Computed values

formula & space group & method & real permittivity ε′ at 633 nm & imaginary part of the dielectric constant at a wavelength of 633 nm \\
\hline
Ni$_3$PtAl$_4$ & R3 & r2SCAN meta-GGA & 5.6 & 15 \\
Mg2In2Sn3 & Cmmm & r2SCAN meta-GGA & -38 & 26 \\
SrMg$_2$Al & Cmcm & r2SCAN meta-GGA & -14 & 28 \\
Y$_2$B$_4$C & Immm & r2SCAN meta-GGA & -1.2 & 11 \\